CHCCCCH adsorbed on Mo(110); r2SCAN+rVV10//rev-vdW-DF2 (remark: the same calculation in rev-vdW-DF2 missed its lab check); formation energy referenced to gas-phase CH4 and H2: 4.94 eV
hafnon (hafnium(IV) silicate), hafnium vacancy defect (Vac_Hf), net charge -2 e; DFT-r2SCAN; Bader atomic charge at a single Si site (distance to defect centre: 2.9 Å): 3.19 e; Bader atomic charge at a single Si site (distance to defect centre: 3.0 Å): 3.18 e; Bader atomic charge at a single Hf site (distance to defect centre: 3.5 Å): 2.72 e; Bader atomic charge at a single Si site (distance to defect centre: 3.5 Å): 3.17 e; q_Bader(Hf) averaged over 3 atoms 3.6 Å from the defect center: 2.71 e; q_Bader(Si) averaged over 2 atoms 3.6 Å from the defect center: 3.17 e
PtAl in P2_13, off-center Cl on Pt's site; r2SCAN + defect scattering theory (remark: not checked against measurements; only the initial slope, as a whole at.% may add far less); Δρ0/c in the dilute limit: 265 μΩ cm per at.%
rock-salt magnesium monoxide, substitutional mercury on the magnesium site (Hg_Mg), lowest-energy structure taken separately for each charge; DFT-HSE06 (remark: the supercell may bias an open shell's anisotropy; not checked against measurements); P_min (q = +1, EF at VBM), lowest principal value of the elastic dipole tensor Pij (P > 0 for expansion): 8.9 eV; intermediate principal value of the force dipole tensor (elastic dipole, positive for dilation of the crystal) in the +1 charge state, EF at the valence band top: 8.9 eV; largest principal value of the elastic dipole tensor in charge state +1 with the Fermi level at the VBM (positive for lattice expansion): 15.6 eV
amorphous Ga-Zn oxide (Ga:Zn = 2:1), H atom (neighbours Ga at 1.62 Å (which has 4 O); nearest O at 2.58 and 2.63 Å) at an O vacancy holding one H (charge -1; as H on metal; the missing O was bonded to 3 Ga; nearest metals Ga at 1.8 Å, Ga at 2.4 Å, Ga at 2.5 Å, Ga at 2.6 Å and Zn at 3.0 Å); DFT-r2SCAN (remark: such values missed their lab check, which had only other elements; a learned potential made the glass; metals trap two of the electrons, and in HSE06 such forms are almost never as stable as charge +1); NQCC C_Q for ²H: 0.059 MHz; asymmetry parameter of the nuclear quadrupole interaction: 0.12
monoclinic hafnium(IV) oxide in P2_1/c, substitutional molybdenum on the hafnium site (Mo_Hf), charge 0, spin 1, about C1 symmetry, nucleus: Hf with 7 O at 2.04 to 2.25 Å, 3.41 Å from the atom with the most spin; DFT-HSE06; spin-up minus spin-down electron count in the atom's Voronoi cell: 0.004 electrons; d-orbital spin population in the atom's PAW sphere: 0.003 electrons
cubic BaPtAs, r²SCAN geometry; r2SCAN + Boltzmann transport with a constant mean free path (remark: not checked against measurements; without dispersion, so weakly bound layers or chains may lie too far apart); transverse orbital magnetoresistance Δρ/ρ at Bλ = 100 T nm (averaged over three axes): 3.1 %; transverse orbital magnetoresistance Δρ/ρ at Bλ = 1000 T nm (averaged over three axes): 160 %; orbital magnetoresistance with field parallel to current (average of three axes, B times mean free path = 100 T nm): 0.53 %; orbital magnetoresistance with field parallel to current (average of three axes, B times mean free path = 1000 T nm): 6.7 %
gas-phase dissociative electron attachment e⁻ + GeH3(SiMe3) → GeH2(SiMe3) + H⁻; ωB97M-V//ωB97X-D3(BJ) (remark: not checked against measurements); thermodynamic threshold energy at 0 K: 2.66 eV
pristine Ru(0001), band of the wag of CH2 bonded to C and S (mixed with the rock of CH3 bonded to C; one mode per cell) at the reacting site after the step EtSH → SEt* + H* (EtSH dissociates at a bond to H), supercell cross-section 1.0 nm²; rev-vdW-DF2 (remark: not checked against measurements; the product may have lower forms); out-of-plane IR intensity per cell: 11 km/mol
F2 adsorbed on Si(100)-(2×1), with one NH2 and one H on each dimer, and every NH2 on the same side of the row, coverage 0.85 per nm², reacted: split into 2 × F (on Si), 1 F-F bond opened; HSE06-D3//r2SCAN+rVV10 (remark: not checked against measurements); energy of reactive adsorption from the gas phase, negative for exothermic adsorption: -8.08 eV
gas-phase reaction ZrCl → Zr + Cl; PBE0-D3(BJ) (remark: spin-orbit coupling is treated only roughly; a ground state's spin is unsure); Zr-Cl bond length to the leaving ligand in the reactant: 2.345 Å; sum of Wiberg-Mayer bond orders to the leaving ligand: 1.06; relaxed force constant of the cleaved bond, before cleavage: 207 N/m; QTAIM charge of the leaving ligand in the reactant: -0.69 e; electronic dissociation energy with fragments kept at their geometries in the reactant: 491 kJ/mol
gas-phase dissociative ionization e⁻ + MoO2Cl(NEtMe) → MoO2(NEtMe) + Cl⁺ + 2 e⁻; B2GP-PLYP-D3(BJ)//ωB97X-D3(BJ) (remark: not checked against measurements); thermodynamic threshold energy at 0 K: 17.39 eV
single Li interstitial in amorphous SiOₓ, x = 1.75, charge state q = +1, lowest-energy site per supercell, averaged over supercells; DFT-r2SCAN (remark: this method missed its lab check; the glass is a bond-switching model); nearest-neighbor distance of Li: 1.96 Å
Al(CH3)3(ads) → Al(CH3)2(ads) + CH3(ads) on mixed-terminated (Al/Co) CoAl(110); harmonic transition-state theory on RPBE//rev-vdW-DF2 (remark: it probably has a faster way to split; DFT didn't follow the whole path); log10 of the forward rate constant in s⁻¹ at 200 °C: 11.5; log10 of the forward rate constant in s⁻¹ at 300 °C: 11.7; log10 of the forward rate constant in s⁻¹ at 400 °C: 11.8; log10(k_rev/s⁻¹) at 300 °C, per site at unit coverages: 3.9; base-10 logarithm of the reactive sticking coefficient at 300 °C: -5.9
aqueous conversion of [TeO2(OH)]⁻ (trigonal pyramidal, singlet) to [Te(OH)5]⁻ (square pyramidal, singlet), liquid water as the balancing species; r2SCAN-D4/SMD//B3LYP-D4 with no outer waters (remark: not checked against measurements); standard free energy change ΔG° at 25 °C: 31.8 kJ/mol
aqueous cleavage of the Si-P bond of SiH2(OH)-PH2 (a cluster model of phosphorus-doped silicon) by HF2⁻, plus 3 explicit H2O, etchant conc. 1 M, proceeding associatively; ωB97M-V/SMD//B3LYP-D4 (remark: this method missed its lab check; no saddle was found, so a constrained structure stands in for it); ΔG of TS1 for Si-F bond formation at 25 °C with respect to the separate reactants: 49.6 kJ/mol
GaN (wurtzite), Mg content 8.33% and Ti content 8.33% of cation sites, unstressed, disorder represented by a single Ga40Mg4Ti4N48 quasirandom cell; DFT-r2SCAN (remark: not checked against measurements); squared thickness-mode coupling factor k_t²: 2.3 %
gaseous GeCl3(NH2)⁻, doublet, anion of: aminotrichlorogermane; ωB97X-D3(BJ); Hirshfeld charge of the germanium atom: 0.24 e; Hirshfeld q_min(Cl): -0.37 e; most positive chlorine Hirshfeld atomic charge: -0.31 e; total Hirshfeld charge of the coordinated NH2 group: -0.20 e; Hirshfeld spin population on the Ge atom: 0.48; lowest Hirshfeld spin population (Nα − Nβ) on one Cl atom: 0.08
3C-carborundum in F-43m, germanium diffusing interstitially, path: the lowest for long-range travel, charge 0; DFT-r2SCAN (remark: a rival form or path lies close; not checked against measurements); migration volume ΔVm = ∂Em/∂P: -4.8 Å^3; strain derivative of the migration barrier for biaxial strain in the (001) plane (tensile positive), minimum over orientations: 69 meV/%; strain derivative of the migration barrier for biaxial strain in the (001) plane (tensile positive), maximum over orientations: 136 meV/%; smallest signed change in migration barrier per unit tensile strain over all orientations, uniaxial stress along [110]: -100 meV/%; largest (most positive) strain coefficient of the migration energy among orientations, under uniaxial tension along [110]: 176 meV/%
dissociation of adsorbed Hf(NH)Cl3 into adsorbed HfNCl3 and H on the Hf/N-terminated HfN(100) surface; RPBE//rev-vdW-DF2 (remark: this method puts whole depositions too far uphill; the program warned about an electronic state); reaction energy at infinite separation of the adsorbed species: 0.24 eV
amorphous SiO2 with 4.1 OH per nm², RuO4 adsorbed on a full inhibitor layer of methanesulfonic acid (bound by MeSO3H + OH* → CH3SO3* + H2O; 3.4 per nm²), 1.45 nm² cell; HSE06-D3(BJ)//r2SCAN+rVV10 (remark: not checked against measurements; one patch of a glass that a learned potential made; the slab has a lower form); adsorption energy of the intact molecule, negative when bound: -0.57 eV
AlCl3 on Al-terminated Al3Ta(110); detailed balance with unit sticking on RPBE//rev-vdW-DF2 (remark: the same calculation in rev-vdW-DF2 missed its lab check on binding energies); log10 k_des(200 °C) in s⁻¹: 1.9; log10 k_des(300 °C) in s⁻¹: 4.4; log10 k_des(400 °C) in s⁻¹: 6.1
OH⁻-induced Ge–O bond breaking in the oxidized-SiGe model compound GeF3-OSiH3 in water, plus 3 explicit H2O, etchant conc. 1 M, proceeding associatively; PBE0-D3(BJ)/SMD//B3LYP-D4 (remark: this method missed its lab check; rough, as its top isn't a saddle); Gibbs free energy barrier at 25 °C (largest rise from the reactants or any preceding minimum): 40.5 kJ/mol; per-bond log10 TST rate (rate in s⁻¹) for 1 M etchant at T = 25 °C: 5.7
the gas-phase reaction AlCl2(SMe) → AlCl2 + SMe; a collision-limit estimate on ωB97M-V//PBE0-D3(BJ) (remark: not checked against measurements); log10 of an upper bound on the high-pressure rate constant in s⁻¹ at 200 °C: -22.7; log10 of an upper bound on the high-pressure rate constant in s⁻¹ at 300 °C: -15.5; log10 of an upper bound on the high-pressure rate constant in s⁻¹ at 400 °C: -10.5
halite-structured Al0.67Sc0.33N with a cation-site Ca occupancy of 4.17% and an anion-site O occupancy of 4.17%, unstressed, disorder represented by a single Al30Sc16Ca2N46O2 quasirandom cell; DFT-PBEsol (remark: the same calculation in r2SCAN+rVV10 missed its lab check); relative energy with respect to the wurtzite phase: 59.4 meV per formula unit
TiCl4 adsorbed on the hydrogen-terminated Si0.5Ge0.5(100) surface with a (2×1) dimer reconstruction and a single H on each dimer atom, non-dissociative adsorption, θ = 0.82 nm⁻²; r2SCAN+rVV10 (remark: one random arrangement of the alloy); closest-contact distance between adsorbate Ti and surface H atoms not bonded to each other: 2.88 Å; largest Ti-Cl bond length change upon adsorption: 0.013 Å
bare Co(0001) surface, Cl atom (bonded to 3 Co of the surface) of the adsorbed product of the step MoOCl4 → MoOCl3* + Cl*, surface coverage 1.19 nm⁻²; r2SCAN+rVV10 (remark: the product may have lower forms); shortest adsorbate–surface Cl–Co distance: 2.32 Å; d_max(Cl–Co_surf): 2.37 Å; height above the topmost non-hydrogen atom of the adsorbate-free surface: 1.9 Å
reaction H2* + Cl* → HCl* + H* on Al-terminated θ-CuAl2(001); harmonic transition-state theory on rev-vdW-DF2 (remark: this method missed its lab check on barriers); log10 of the forward rate constant in site⁻¹ s⁻¹ at 200 °C and unit coverages: -4.8; log10 of the forward rate constant in site⁻¹ s⁻¹ at 300 °C and unit coverages: -2.4; log10 of the forward rate constant in site⁻¹ s⁻¹ at 400 °C and unit coverages: -0.7; log10(k_rev/s⁻¹) at 300 °C, per site at unit coverages: 11.8
F⁻-induced Hf–O bond scission in the HfO2 model cluster Hf(OH)3-OHf(OH)3 in water, 3 extra explicit H2O, [etchant] = 1 M, incoming ligand coordinates to the metal first; PBE0-D3(BJ)/SMD//B3LYP-D4 (remark: this method missed its lab check; the metal has fewer neighbors than in many solids, so may react far more easily than its film; the metal may hold too few waters; ωB97M-V's barriers on metals are below measured ones; forms with a further bridge, which can be much lower, were left out); Gibbs free energy barrier at 25 °C (largest rise from the reactants or any preceding minimum): 44.3 kJ/mol; per-bond log10 TST rate (rate in s⁻¹) for 1 M etchant at T = 25 °C: 5.0
H abstraction from adsorbed cyclo[CH(SiH)CHCHCHCH] giving adsorbed cyclo[CH(Si)CHCHCHCH] and adsorbed H on Ni-terminated δ-Ni2Si(100) (b < a < c setting); harmonic transition-state theory on r2SCAN+rVV10//rev-vdW-DF2 (remark: the same calculation in rev-vdW-DF2 missed its lab check on barriers); log10 of the forward rate constant in s⁻¹ at 200 °C: 12.8; log10 of the forward rate constant in s⁻¹ at 300 °C: 12.9; log10 of the forward rate constant in s⁻¹ at 400 °C: 13.0; log10(k_rev/s⁻¹) at 300 °C, per site at unit coverages: 11.0
H2O on clean anatase TiO2(001), coverage 0.78 per nm², reacted: split into OH (on Ti) and H (on O), 1 O-H bond opened; RPBE-D3//r2SCAN+rVV10 (remark: not checked against measurements; the real surface's reconstruction is left out); energy of reactive adsorption from the gas phase, negative for exothermic adsorption: -1.75 eV
amorphous-phase Ga2O3, O atom (neighbours Ga at 1.84 Å (which has 4 O), Ga at 1.87 Å (4 O), Ga at 2.08 Å (5 O); 3.33 Å from the defect) at an O vacancy (charge +2; the missing O was bonded to 3 Ga; nearest metals Ga at 2.2 Å, Ga at 2.3 Å, Ga at 2.7 Å, Ga at 3.3 Å and Ga at 3.8 Å); DFT-r2SCAN (remark: such values missed their lab check; a learned potential made the glass); ¹⁷O quadrupole coupling C_Q (eQV_zz/h): 5.34 MHz; asymmetry parameter of the nuclear quadrupole interaction: 0.42